Simulation summary

At the DFT (r2SCAN) level, a neutral Sn interstitial in Nb5SnGe2 in Fmmm (32-atom cell) shows a displacement d_max of the most displaced host atom of 1.440 Å.